| compound | space group | case | theory | remark | substitution energy E_sub [eV] |
|---|---|---|---|---|---|
| YPtSi | Pnma | Y-site Lu (Lu_Y), site fraction 1/8 | GGA-PBEsol | - | 0.09 |
| Fe3O4 | Amm2 | Fe-site Al (Al_Fe) (site 1 of 2), site fraction 1/18 | GGA-PBEsol | doubtful: the cell isn't fully relaxed | -3.44 |
| Y2Pd3ZnSi4 | P-4m2 | Pd-site Co (Co_Pd) (4-fold site), site fraction 1/12 | r2SCAN meta-GGA | - | 1.11 |
| ordered Ga0.5Al1.5BAs3 | P3m1 | As-site Sn (Sn_As) (site 6 of 6), site fraction 1/18 | r2SCAN meta-GGA | - | 2.16 |
| YPt2B | P3212 | Ir substituting for Pt, 1 in 18 | HSE06 hybrid DFT | doubtful: it includes the strain energy of another functional's geometry | 0.52 |
| ZrTiCSe | P63mc | C-site Si (Si_C), site fraction 1/8 | r2SCAN meta-GGA | - | 1.94 |
| ZrSiS | P4/nmm | Zn substituting for Si, 1 in 8 | GGA-PBEsol | doubtful | 0.89 |
| Ca4Au3Sb | I4/mmm | Au-site Ni (Ni_Au) (14-fold site), site fraction 1/12 | SevenNet-0 (machine-learned potential) | - | 1.62 |